{"formula": "MnTe", "sg": "Fm-3m", "case": "+1.5% biaxial strain in the (111) plane, other dimensions held", "xc": "PBE", "remark": "not the ground state; doubtful: it includes the strain energy of another functional's geometry", "elastic strain energy [meV per atom]": -12.21}
{"formula": "wurtzite AlN", "case": "+0.75% shear strain between [0001] and [1-100]", "xc": "MACE-MPA-0 (machine-learned potential)", "elastic strain energy [meV per atom]": 0.188, "shear component of the stress tensor [GPa]": 0.760}
{"formula": "MgZnPI", "case": "sheet, +3% uniaxial strain in its plane, at right angles to a shortest lattice vector, other dimensions held", "xc": "MACE-MPA-0+D3(BJ) (machine-learned potential)", "elastic strain energy [meV per atom]": 4.754, "2D uniaxial stress σ (positive in tension) [N/m]": 1.425}
{"formula": "Ni6In2BiSb", "sg": "Pmm2", "case": "-0.5% biaxial strain in the (100) plane", "xc": "PET-OMat-S (machine-learned potential)", "elastic strain energy [meV per atom]": 0.420, "average in-plane normal stress (+ tensile, − compressive) [GPa]": -0.847}
{"formula": "W2Mo2GeSi7", "sg": "P4mm", "case": "+2.4% biaxial strain in the (001) plane, other dimensions held", "xc": "PET-OMat-S (machine-learned potential)", "elastic strain energy [meV per atom]": 22.59, "average in-plane normal stress (+ tensile, − compressive) [GPa]": 10.33}
{"formula": "AgPb3", "sg": "I4/mmm", "case": "-0.75% biaxial strain in the (100) plane", "xc": "PET-OMat-S (machine-learned potential)", "elastic strain energy [meV per atom]": 0.081, "average in-plane normal stress (+ tensile, − compressive) [GPa]": -0.055}
{"formula": "In3Al3N5P", "sg": "P3m1", "case": "+2.4% biaxial strain in the (0001) plane, other dimensions held", "xc": "PBEsol", "remark": "doubtful", "elastic strain energy [meV per atom]": 11.94}
{"formula": "TiTaNbC3", "sg": "I4mm", "case": "+1.6% biaxial strain in the (001) plane", "xc": "CHGNet 0.3.0 (machine-learned potential)", "elastic strain energy [meV per atom]": 7.222, "average in-plane normal stress (+ tensile, − compressive) [GPa]": 6.572}
{"formula": "HfWTi2O8", "sg": "Pmmm", "case": "+1.6% biaxial strain in the (001) plane", "xc": "PBEsol", "elastic strain energy [meV per atom]": 9.386, "average in-plane normal stress (+ tensile, − compressive) [GPa]": 8.547}
{"formula": "Fe5Co2Ni3", "sg": "P2/m", "case": "-2% uniaxial strain along [010]", "xc": "MEAM (force field)", "elastic strain energy [meV per atom]": 3.352, "uniaxial stress (+ tensile, − compressive) [GPa]": -4.915}
{"formula": "CaSn3O4", "case": "isolated sheet, +3% biaxial strain in its plane", "xc": "PBE", "remark": "doubtful", "elastic strain energy [meV per atom]": 9.797}
{"formula": "Mg2Cd4ZnSe7", "sg": "R3m", "case": "+3% uniaxial strain along [0001], other dimensions held", "xc": "PET-OMAD-S (machine-learned potential)", "elastic strain energy [meV per atom]": 6.021, "uniaxial stress (+ tensile, − compressive) [GPa]": 2.396}
{"formula": "MnFe2Ni3", "sg": "P2/m", "case": "-0.75% biaxial strain in the (001) plane", "xc": "MEAM (force field)", "elastic strain energy [meV per atom]": 1.293, "average in-plane normal stress (+ tensile, − compressive) [GPa]": -2.427}
{"formula": "MoTe2", "case": "isolated sheet, +1% biaxial strain in its plane", "xc": "LDA", "elastic strain energy [meV per atom]": 2.404, "mean normal membrane stress (tension positive) [N/m]": 1.111}
{"formula": "tetragonal SrC2", "case": "+1.5% uniaxial strain along [110]", "xc": "PBEsol+D4", "elastic strain energy [meV per atom]": 1.255, "uniaxial stress (+ tensile, − compressive) [GPa]": 1.426}
{"formula": "Al3GaSb4", "sg": "P-43m", "case": "-1% biaxial strain in the (001) plane", "xc": "PBEsol", "elastic strain energy [meV per atom]": 1.524, "average in-plane normal stress (+ tensile, − compressive) [GPa]": -0.851}
{"formula": "ordered Mg0.75Zn0.25O", "sg": "Pm-3m", "case": "+1% uniaxial strain along [110], other dimensions held", "xc": "PBE+U", "elastic strain energy [meV per atom]": 0.583, "uniaxial stress (+ tensile, − compressive) [GPa]": 2.992}
{"formula": "covellite CuS", "sg": "P6_3/mmc", "case": "+2.4% uniaxial strain along [0001]", "xc": "MACE-MPA-0 (machine-learned potential)", "elastic strain energy [meV per atom]": 4.545, "uniaxial stress (+ tensile, − compressive) [GPa]": 3.433}
{"formula": "VO2", "sg": "I4/mmm", "case": "+3% uniaxial strain along [001], other dimensions held", "xc": "SevenNet-0 (machine-learned potential)", "elastic strain energy [meV per atom]": 6.676, "uniaxial stress (+ tensile, − compressive) [GPa]": 2.851}
{"formula": "NdMn2Si2", "sg": "I4/mmm", "case": "+2.25% uniaxial strain along [110], other dimensions held", "xc": "MACE-MPA-0 (machine-learned potential)", "elastic strain energy [meV per atom]": 4.920, "uniaxial stress (+ tensile, − compressive) [GPa]": 4.087}
{"formula": "MgCdZn2O4", "sg": "Amm2", "case": "+2% uniaxial strain along [100]", "xc": "MACE-MPA-0 (machine-learned potential)", "elastic strain energy [meV per atom]": 1.651, "uniaxial stress (+ tensile, − compressive) [GPa]": 1.890}
{"formula": "CoCuAl", "sg": "F-43m", "case": "+1.5% biaxial strain in the (111) plane", "xc": "MACE-MPA-0 (machine-learned potential)", "elastic strain energy [meV per atom]": 1.281, "average in-plane normal stress (+ tensile, − compressive) [GPa]": 1.038}
{"formula": "In2Ga2Se3Te", "sg": "P3m1", "case": "-2.4% biaxial strain in the (0001) plane", "xc": "r2SCAN+D3(BJ)", "elastic strain energy [meV per atom]": 10.53, "average in-plane normal stress (+ tensile, − compressive) [GPa]": -2.501}
{"formula": "InGa2AlO6", "sg": "R3", "case": "-1.5% uniaxial strain along [1-100]", "xc": "PBEsol", "elastic strain energy [meV per atom]": 2.005, "uniaxial stress (+ tensile, − compressive) [GPa]": -4.020}
{"formula": "In2AlGaN4", "sg": "P3m1", "case": "+1.6% uniaxial strain along [11-20]", "xc": "r2SCAN+rVV10", "remark": "doubtful: it includes the strain energy of another functional's geometry", "elastic strain energy [meV per atom]": 2.219}
{"formula": "ordered NiGe0.5Si0.5", "sg": "Pmc2_1", "case": "+2.25% shear strain between [001] and [010]", "xc": "SevenNet-0 (machine-learned potential)", "elastic strain energy [meV per atom]": 1.443, "shear component of the stress tensor [GPa]": 1.586}
{"formula": "zinc-blende BP", "case": "-2.4% biaxial strain in the (110) plane", "xc": "MACE-MPA-0 (machine-learned potential)", "elastic strain energy [meV per atom]": 15.22, "average in-plane normal stress (+ tensile, − compressive) [GPa]": -8.969}
{"formula": "ilmenite ZnSnO3", "case": "+1.5% biaxial strain in the (0001) plane, other dimensions held", "xc": "PET-OMat-S (machine-learned potential)", "elastic strain energy [meV per atom]": 6.222, "average in-plane normal stress (+ tensile, − compressive) [GPa]": 5.471}
{"formula": "SiO2", "sg": "C2/c", "case": "-3% uniaxial strain along [001]", "xc": "non-SCC DFTB (tight binding)", "elastic strain energy [meV per atom]": 1.474, "uniaxial stress (+ tensile, − compressive) [GPa]": -1.106}
{"formula": "SbI3", "case": "isolated sheet, +0.8% biaxial strain in its plane", "xc": "r2SCAN", "elastic strain energy [meV per atom]": 0.418, "mean normal membrane stress (tension positive) [N/m]": 0.147}
{"formula": "Ge2Si4C", "sg": "Cm", "case": "-2% biaxial strain in the (010) plane", "xc": "PET-OMAD-S (machine-learned potential)", "elastic strain energy [meV per atom]": 9.161, "average in-plane normal stress (+ tensile, − compressive) [GPa]": -4.305}
{"formula": "InGaPAs", "sg": "R3m", "case": "+1.5% uniaxial strain along [0001]", "xc": "GFN1-xTB (tight binding)", "elastic strain energy [meV per atom]": 1.647, "uniaxial stress (+ tensile, − compressive) [GPa]": 1.443}